Calculated properties

formula & space group & functional & hole effective mass (harmonic mean over directions) [m0] \\
\hline
Ca2WSe5 & C2 & TASK & 1.185 \\